First-principles data

At the r²SCAN+rVV10 level, CoCp2 adsorbed on bare C54-TiSi2(001) (molecular adsorption, coverage 0.64 nm⁻²) (remark: partly dissociated, with a bond stretched by over 18%; the thin slab distorts; the surface is metastable, as it has a lower form) shows an adsorption-induced deformation energy of the surface of 1.26 eV, an energy cost of distorting the adsorbate from its free geometry to its adsorbed geometry of 4.00 eV, an adsorbate-surface interaction energy relative to the deformed fragments of -8.07 eV and an adsorption energy contribution from nonlocal vdW correlation of -0.72 eV.